LaCuN2 (P4/mmm)
functional: a learned potential, on a structure that the potential relaxed and DFT didn't
volume after relaxation with a machine-learning interatomic potential instead of DFT: 13.53 Å3/atom
energy of formation ΔEf from a machine-learned interatomic potential at the geometry optimized with that potential rather than DFT: -0.301 eV per atom
energy relative to competing phases from a machine-learning potential, on a geometry optimized with the potential but not with DFT: 433 meV atom⁻¹

Ba3Ag2Te4 (Cm)
functional: r²SCAN
r2SCAN high-frequency relative permittivity: 6.81

Li3BiS3 (P21/m)
functional: HSE06
calculated band gap: 1.25 eV

ZnP3S3 (P-1)
functional: r2SCAN+rVV10 with independent particles and HSE06's gap, at long wavelengths
long-wavelength birefringence in the independent-particle approximation: 0.537
long-wavelength refractive index (IPA): 2.64